AlTiN (I-4m2, No. 119), vanadium atom occupying a Ti lattice site, 1 in 10 by SevenNet-0 (machine-learned potential) → substitution energy E_sub 0.79 eV
Hf4AlP (P4/mcc), Y substituting for Hf, 1 in 16 by PET-OMAD-S (machine-learned potential) → substitution energy E_sub 0.59 eV